Calculated properties

1. Ca$_{2}$CuGa$_{3}$P$_{4}$ [#160], elements: metals: DFT (r2SCAN) lowest antisite pair formation energy 1.11 eV
2. MnBe2P2 [Pnnm]: DFT (r2SCAN) largest atom-resolved magnetic moment 3.82 μB, magnetisation μ$_{0M}$ 0.00 T, energy by which FM order is favored over the best competing order -253 meV per magnetic atom